Q: What does GLLB-SC give for GeHfN4Pb2 (Cm, no. 8)?
A: The harmonic mean of the directional hole effective masses is 0.990 m_0.

Q: What does PBE+D3 give for Na3S3SbSe (R3m, no. 160) (under biaxial strain of -2.25% in the (0001) plane)?
A: The harmonic mean of the directional hole effective masses is 0.935 m_0.

Q: What does WC give for GeNa2O3 (Cmc21, no. 36) (under biaxial strain of -1.5% in the (001) plane)?
A: The harmonic mean of the directional hole effective masses is 3.284 m_0.

Q: What does r²SCAN give for AlGaN3Sc (P3m1, no. 156) (remark: doubtful)?
A: The harmonic mean of the directional hole effective masses is 0.771 m_0.

Task: estimate the WC result for Cd3S5SeZn3 (P3m1, no. 156).
Answer: harmonic mean of the directional hole effective masses 0.330 m_0

Task: estimate the GGA-PBEsol result for Li2ZrWO6 (R3).
Answer: harmonic mean of the directional hole effective masses 2.215 m_0

Task: estimate the GGA-PBEsol result for AsS3Tl3 (R3m, no. 160) (shear strain of +6.75% between the [0001] and [11-20] directions).
Answer: harmonic mean of the directional hole effective masses 0.369 m_0, total energy per atom referenced to zero strain 2.584 meV/atom and shear stress τ 0.470 GPa

Task: estimate the GGA-PBEsol result for a sheet of W2MoTe2SSe3 (+0.75% biaxial strain in its plane).
Answer: harmonic mean of the directional hole effective masses 0.504 m_0